First-principles data

| formula | symmetry | theory | result |
|---|---|---|---|
| SrPt2Al9 | P6/mmm, #191 | MACE-MPA-0 (machine-learned potential) | shear modulus (Hill average) 34.60 GPa; Young's modulus (Hill average) 91.61 GPa; elastic constant C11 144.6 GPa; elastic constant C12 85.92 GPa; elastic constant C13 60.32 GPa; elastic constant C33 101.6 GPa |
| Mg2CdZn2O5 | R-3m, #166 | PET-MAD-S 1.6 (machine-learned potential) | shear modulus (Hill average) 79.71 GPa; Young's modulus (Hill average) 205.8 GPa; elastic constant C11 279.8 GPa; elastic constant C12 110.1 GPa; elastic constant C13 98.21 GPa; elastic constant C33 303.0 GPa |
| CrAg5 | Cmmm, #65 | PET-OMat-S (machine-learned potential) | shear modulus (Hill average) 26.21 GPa; Young's modulus (Hill average) 70.81 GPa; highest zone-centre vibration of the computed cell 177.1 cm⁻¹; Poisson's ratio (Hill average) 0.351; longitudinal speed of sound in a polycrystal 3.502 km/s; transverse speed of sound in a polycrystal 1.679 km/s |
| BaSrZnSeO6 | F-43m, #216 | PBEsol | shear modulus (Hill average) 68.72 GPa; Young's modulus (Hill average) 177.0 GPa; highest zone-centre vibration of the computed cell 659.0 cm⁻¹; Poisson's ratio (Hill average) 0.288; longitudinal speed of sound in a polycrystal 5.990 km/s; transverse speed of sound in a polycrystal 3.270 km/s |
| LiZrIrSn | F-43m, #216 | PET-MAD-S 1.6 (machine-learned potential) | shear modulus (Hill average) 54.75 GPa; Young's modulus (Hill average) 144.2 GPa; elastic constant C11 175.0 GPa; elastic constant C12 109.4 GPa; elastic constant C44 77.24 GPa; Poisson's ratio (Hill average) 0.317 |
| Li3Mg2BiO6 | C2/m, #12 | MACE-MPA-0 (machine-learned potential) | shear modulus (Hill average) 51.12 GPa; Young's modulus (Hill average) 129.9 GPa; Poisson's ratio (Hill average) 0.271; longitudinal speed of sound in a polycrystal 5.742 km/s; transverse speed of sound in a polycrystal 3.220 km/s; elastic Debye temperature 487.1 K |
| Sc2H2FBr3 | P3m1, #156 | PET-MAD-S 1.6+D3(BJ) (machine-learned potential) | shear modulus (Hill average) 24.87 GPa; Young's modulus (Hill average) 62.66 GPa; elastic constant C11 147.2 GPa; elastic constant C12 48.16 GPa; elastic constant C13 9.51 GPa; elastic constant C33 44.19 GPa |
| Pb4CdTe5 | I4/mmm | GFN1-xTB (tight binding) | shear modulus (Hill average) 32.83 GPa; Young's modulus (Hill average) 86.65 GPa; elastic constant C11 137.2 GPa; elastic constant C12 115.0 GPa; elastic constant C13 17.86 GPa; elastic constant C33 156.8 GPa |